Simulation summary

Task: estimate the B3LYP-D4/C-PCM result for the intermediate in the aqueous cleavage of the Ga-N bond of [Ga(OH)3-NH2]⁻ (a cluster model of GaN in an alkali) by HCl (3 further explicit waters, etchant at 1 mol/L, its parts already together, a path on which the metal first binds the new group; at this point: with the bond whole and a new group other than water on the metal).
Answer: internuclear distance of the scissile Ga–N bond to the leaving group 2.100 Å, new-bond length d(Ga–Cl) 2.513 Å and angle between the newly bound group and the leaving group at the reaction center 178 °

Task: estimate the HSE06 on r²SCAN+rVV10 geometries result for B3-type Al0.75Sc0.25N with Ga at 8.33% cation-site occupancy (fully relaxed, single Al32Sc12Ga4N48 SQS) (remark: not checked against measurements).
Answer: E − Ewz 98.0 meV per formula unit

Task: estimate the B2GP-PLYP-D3(BJ)//ωB97X-D3(BJ) result for gaseous MoCl2(OH)⁺ (triplet, cation of: dichloro(hydroxo)molybdenum) (remark: the singlet is spin-contaminated, so the true gap is probably about twice this).
Answer: relative electronic energy of the singlet (triplet = 0) 0.27 eV

Task: estimate the r²SCAN+rVV10 result for the etch step (*Si)2(*SiF)SiF + CF2(g) → (*Si)2SiF-CF2-*SiF (CF2 inserting into the Si-Si dimer bond) on Si(100)-(2×1), with one F on each dimer atom (1.18 nm² cell) (remark: not checked against measurements).
Answer: reactant adsorption energy (negative if bound) -0.37 eV and energy of reaction (infinitely separated reactants to product) -2.69 eV

Task: estimate the r2SCAN meta-GGA result for Mo substituting for Si at the coincidence interface of tetragonal MoSi2(110) with Si-terminated 3C-SiC(111) (most stable site, one antisite atom per 0.71 nm², matched at 4:9 surface cells, rotated by 0.1°, SiC strained by -2% and -2.3%) (remark: an idealized interface, with no sites tried inside the SiC).
Answer: d_min(Mo-C) at the antisite atom 2.31 Å, d_min(Mo-Si) at the antisite atom 2.52 Å, shortest Mo-Mo bond length at the antisite atom 2.66 Å, Bader charge of the antisite Mo atom 0.48 e, Hirshfeld local moment of the Mo antisite 0.00 μB and Voronoi volume of the Mo antisite 14.2 Å³

Q: What does ωB97M-V//r²SCAN+rVV10 give for the reaction [C4H10O2Si]H* + HfCl4 → [C4H10O2Si]HfCl3* + HCl at a full inhibitor layer of butyltrihydroxysilane (bound by Si(nBu)(OH)3 + H* → SiC4H11O2* + H2O; 2.8 per nm²) on amorphous SiO2 with 4.1 OH/nm² (A = 1.45 nm² per cell) (remark: not checked against measurements; one patch of a glass that a learned potential made; the slab has a lower form)?
A: The apparent barrier (transition state vs. separated reactants) is -0.89 eV, the Ea from the adsorbed state is 0.94 eV, the reaction energy with the products still adsorbed, referenced to the separated reactants is -1.11 eV and the net reaction energy with reactants and products at infinite separation is -0.75 eV.

Task: estimate the ωB97X-D3(BJ) result for gaseous BiPh⁻ (doublet, anion of: phenylbismuth).
Answer: zero-point vibrational energy (ZPVE) 2.408 eV

Task: estimate the RPBE result for a Nb adatom on W(110) (unreacted adsorbed state) (remark: the same calculation in r2SCAN+rVV10 missed its lab check).
Answer: single-atom adsorption strength relative to the gas-phase atom (higher = more strongly bound) 5.99 eV

Task: estimate the rev-vdW-DF2 result for the reaction Al(N(CH3)2)2(Cp)* → Al(N(CH3)2)2* + (Cp)* on Al-terminated RuAl(100) (remark: this method puts whole depositions too far uphill).
Answer: energy change of the surface reaction, each species adsorbed on its own 0.14 eV

Task: estimate the harmonic transition-state theory on optB88-vdW//rev-vdW-DF2 result for *MoOCl4 → *MoOCl3 + *Cl on Mo(110) predosed with boron to 23.2 atoms nm⁻² (in-plane cell area 1.12 nm²) (remark: the same calculation in rev-vdW-DF2 missed its lab check on clean surfaces' barriers; an adsorbed state may be short-lived).
Answer: log10(kf/s⁻¹) at 200 °C 10.0, log10(kf/s⁻¹) at 300 °C 10.4 and log10(kf/s⁻¹) at 400 °C 10.7

Task: estimate the transition-state theory with Eckart tunneling on PW6B95-D3(BJ)//ωB97X-D3(BJ) result for MoO2F2 + N2H4 → MoO2(NH2NH)F + HF (gas-phase protonolysis) (remark: the same calculation in ωB97M-V missed its lab check on rates).
Answer: log10 k_HPL at 100 °C (k in cm³/molecule/s) -16.5, log10 k_HPL at 200 °C (k in cm³/molecule/s) -16.1, log10 k_HPL at 300 °C (k in cm³/molecule/s) -15.8 and log10 k_HPL at 400 °C (k in cm³/molecule/s) -15.6

Q: What does r2SCAN meta-GGA give for an O atom (bonded to 2 In and 1 Zn; 3.06 Å from the defect) at interstitial H (charge -1; as H on metal; nearest metals Ga at 1.6 Å, In at 2.7 Å, Ga at 2.7 Å, Ga at 2.9 Å and Zn at 2.9 Å) in a-InGaZnO4 at a low density of 5.24 g/cm³ (remark: not checked against measurements; a learned potential made the glass; usually not the lowest form at this charge; without the cell's charged background, about 0.2 eV higher per unit of positive charge; with the core hole its sign may differ)?
A: The ΔEB(O 1s, initial state) with respect to the pristine-film O average is -0.21 eV and the O 1s binding energy shift in the initial-state approximation, relative to the same atom without the defect is -0.11 eV.